Calculated properties

Task: estimate the r2SCAN meta-GGA result for ZnO (P63mc) with Sn on 6.25% of the Zn sites (2.6×10²¹ cm⁻³) (periodic array of neutral dopants, at the undoped r2SCAN lattice, no spin-orbit coupling) (remark: not checked against measurements).
Answer: mean energy of the Sn p level in the conduction band (above the valence band edge) 4.61 eV, bottom of the Sn p level in the conduction band (above the valence band edge) 4.42 eV, top of the Sn p level in the conduction band (above the valence band edge) 4.91 eV, filling of the Sn p level in the conduction band 0.0 % and share on Sn of the Sn p level in the conduction band 34 %